Computed values

Compound; Symmetry; System; Method; Remark; Result
tetragonal ScHfCoZn; P4mm; -; PBEsol; -; "elastic constant C12 84.58 GPa; elastic constant C13 95.03 GPa; elastic constant C33 155.9 GPa; elastic constant C44 51.32 GPa; largest spin moment on one atom 0.391 μB; Poisson's ratio (Hill average) 0.320"
hexagonal W3MoC4; P-6m2; -; HSE06; -; density of states within about 0.2 eV of the Fermi level 0.117 states/eV per atom
Cs3AgF4; Immm; (100) surface, 6.0 Å film; SevenNet-0 (machine-learned potential); -; surface energy 0.29 J/m2
cubic Eu2RuH6; Fm-3m; -; r2SCAN; doubtful: so small a gap may close between the k-points; calculated band gap 0.03 eV
monoclinic CoNi3Al4; C2/m; point defect Cu_Co, substituted fraction x = 1/4; HSE06; doubtful: it includes the strain energy of another functional's geometry; substitution energy 0.78 eV
triclinic Sc2Ti2N3; P-1; point defect O_N (next to 4 Sc and 2 Ti), substituted fraction x = 1/15; PBEsol; -; density of states within about 0.4 eV of the Fermi level 0.401 states/eV per atom
La2SeF2Cl2; R-3m; sheet, 2 layers; MS-PBEl; -; hole mass (harmonic mean over directions) 0.653 m_e
Ru2CuAl3; -; film with its surfaces parallel to the (010) planes, approximately 12 Å thick, {110} in cubic notation, with iridium replacing the outermost ruthenium; rMS-RPBEl; -; work function 4.57 eV